First-principles data

compound	space group	system	functional	remark	result
intermetallic Rh₂Al₃	P3̄m1	-	SOGGA11	-	density of electronic states g(E) within roughly 0.4 eV on either side of the Fermi level 0.511 states/eV per atom
Ba₂Au₃Si (barium gold silicide)	Pmm2	neutral Si monovacancy, 24-atom supercell	TM	-	density of electronic states g(E) within roughly 0.4 eV on either side of the Fermi level 0.549 states/eV per atom
MoCrPt14	P4/mmm	neutral Cr-on-Pt antisite (site 3 of 5), 32-atom cell	PBEsol	-	density of electronic states g(E) within roughly 0.4 eV on either side of the Fermi level 1.089 states/eV per atom; spin polarization near the Fermi level 21.01 %; total spin magnetic moment of the cell 6.086 μ_B; maximum local spin moment 2.517 μ_B
Zr₈C₃N₅	Cm	neutral Zr monovacancy (site 3 of 8), 48-atom supercell	r2SCAN	-	density of electronic states g(E) within roughly 0.4 eV on either side of the Fermi level 0.211 states/eV per atom
Sc2FeZnB	C2/m	-	GAM	-	density of electronic states g(E) within roughly 0.4 eV on either side of the Fermi level 0.863 states/eV per atom; spin polarization near the Fermi level -34.92 %; maximum local spin moment 1.769 μ_B
intermetallic PtAu	P4/nmm	neutral Pt antisite on the Au site, 36-atom supercell	r2SCAN+rVV10	-	density of electronic states g(E) within roughly 0.4 eV on either side of the Fermi level 0.839 states/eV per atom
intermetallic Ba₂Pd₄AuSn₃	P4̄m2	neutral Sn monovacancy (4-fold site), 40-atom supercell	HSE06	-	density of electronic states g(E) within roughly 0.4 eV on either side of the Fermi level 0.408 states/eV per atom
SrScSb	P4/nmm	neutral Sr interstitial, 24-atom cell	optB86b-vdW	-	density of electronic states g(E) within roughly 0.4 eV on either side of the Fermi level 1.129 states/eV per atom
Li₂BaCd₂Ge₂ (lithium barium cadmium germanide)	R3̄m	In dopant on a Ge site, site fraction 1/8	MS-B86bl	-	density of electronic states g(E) within roughly 0.4 eV on either side of the Fermi level 0.292 states/eV per atom
CaAu2In	P63/mmc	Sn substituting for In, 1 in 8	r2SCAN	-	density of electronic states g(E) within roughly 0.4 eV on either side of the Fermi level 0.370 states/eV per atom
intermetallic Mg₂ScZn	P4mm	neutral Zn antisite on the Mg site (12-fold site), 32-atom supercell	LDA	-	density of electronic states g(E) within roughly 0.4 eV on either side of the Fermi level 0.703 states/eV per atom
ordered Hf₀.₅Zr₀.₅Ga	Cc	-	BEEF-vdW	-	density of electronic states g(E) within roughly 0.4 eV on either side of the Fermi level 0.594 states/eV per atom
intermetallic Ca₃CoIn₃Sn₂	P6̄2m	neutral In antisite on the Ca site, 27-atom supercell	PBEsol	-	density of electronic states g(E) within roughly 0.4 eV on either side of the Fermi level 0.408 states/eV per atom
Ba3Sc2TaO9	P-3m1	-	WC	-	density of electronic states g(E) within roughly 0.4 eV on either side of the Fermi level 0.531 states/eV per atom
intermetallic Zn₃Ga₅	R3̄m	-	WC	doubtful	density of electronic states g(E) within roughly 0.4 eV on either side of the Fermi level 0.342 states/eV per atom
intermetallic WZn₆	Fm3̄m	neutral W monovacancy, 28-atom supercell	PBEsol	-	density of electronic states g(E) within roughly 0.4 eV on either side of the Fermi level 0.293 states/eV per atom
orthorhombic PtSi	-	Mg dopant on a Si site, site fraction 1/16	r2SCAN	-	density of electronic states g(E) within roughly 0.4 eV on either side of the Fermi level 0.213 states/eV per atom
ThRuSi3	I4mm	-	HSE06	-	density of electronic states g(E) within roughly 0.4 eV on either side of the Fermi level 0.281 states/eV per atom
intermetallic Ta₄FeCo	I422	neutral H interstitial, 24-atom supercell	HSE06	-	density of electronic states g(E) within roughly 0.4 eV on either side of the Fermi level 0.645 states/eV per atom
Sc₄Ir₇Ge₆ (scandium iridium germanide)	Im3̄m	Si dopant on a Ge site, site fraction 1/12	r2SCAN	-	density of electronic states g(E) within roughly 0.4 eV on either side of the Fermi level 0.372 states/eV per atom
MgTi₂O₄ (magnesium titanium oxide)	I4₁/amd	Pb dopant on a Ti site, site fraction 1/8	HSE06	-	density of electronic states g(E) within roughly 0.4 eV on either side of the Fermi level 0.005 states/eV per atom; total spin magnetic moment of the cell 6 μ_B; maximum local spin moment 1.079 μ_B
Y₃PBi₂	P3̄m1	-	rMS-RPBEl	-	density of electronic states g(E) within roughly 0.4 eV on either side of the Fermi level 0.199 states/eV per atom
beta-MoB	-	Au dopant on a Mo site, 25% Au doping	MS0	-	density of electronic states g(E) within roughly 0.4 eV on either side of the Fermi level 0.337 states/eV per atom
MnPt5P	P4/mmm	Co substituting for Pt (11-fold site), 1 in 20	PBEsol	-	density of electronic states g(E) within roughly 0.4 eV on either side of the Fermi level 0.546 states/eV per atom; spin polarization near the Fermi level 26.16 %; total spin magnetic moment of the cell 18.13 μ_B; maximum local spin moment 3.926 μ_B